a layer of atomic F on the Si/Ti-terminated TiSi(210) surface, axes b < c < a, 5.1 F atoms/nm² by BEEF-vdW on rescaled rev-vdW-DF2 geometries (remark: the same calculation in rev-vdW-DF2 missed its lab check on pure metals) => reaction energy per F atom for HF(g) → F* + ½ H2(g), negative if exothermic -1.23 eV
HZO (HfZrO4) (space group Pc, monoclinic), Ga_Hf-N_O associate, polar orthorhombic phase, Hf and Zr in alternate (001) planes, charge +3, spin 1/2, on the O site with 1 Hf and 2 Zr at a mean 2.11 Å, about C1 symmetry, nucleus: O with 1 Ga at 1.88 Å, 2 Zr at 2.17 to 2.27 Å and 1 Hf at 2.25 Å, 2.83 Å from the atom with the most spin by PBEsol on HSE06 geometries => ¹⁷O hyperfine coupling (Axx + Ayy + Azz)/3 -2.57 MHz, axial component of the ¹⁷O hyperfine tensor, (A∥ − A_iso)/2 -2.41 MHz, CQ(¹⁷O) -2.21 MHz, atomic spin population (Voronoi partitioning) 0.014 electrons